Computed values

When wolframite-type nickel(II) molybdate is calculated with r2SCAN, the atomic volume is 10.5 Å³/atom.
We ran r2SCAN on TaAuS2 [P63/mmc] and found that its atomic volume is 18.6 Å³/atom.
When Mn2NiBaO6 [C2/m] is calculated with PBE, the net spin moment is 0.40 μB/atom.
We ran r2SCAN+D4 on nitrate radical [Fmmm] (no spin) and found that its ρ_calc is 1.68 g/cm³.
When lead selenohypodiphosphate [P21/c] is calculated with r2SCAN, the ρ_calc is 5.88 g/cm³, the energy above the convex hull of competing phases is -102 meV atom⁻¹ and the E_coh is 3.17 eV atom⁻¹. In the lab, it shows a density of 6.14 g/cm³.
We ran PBE on LiZrIrSn [F-43m] and found that its ρ_calc is 9.94 g/cm³, its energy above the convex hull of competing phases is -113 meV atom⁻¹ and its E_coh is 5.34 eV atom⁻¹.
We ran HSE06 on MnCaSrSb2 [Cc] and found that its theoretical smallest direct gap is 1.36 eV and its ρ_calc is 4.54 g/cm³.
We ran r2SCAN+rVV10 on NaPdI3 [P2/m] and found that its ΔEf is -0.64 eV atom⁻¹.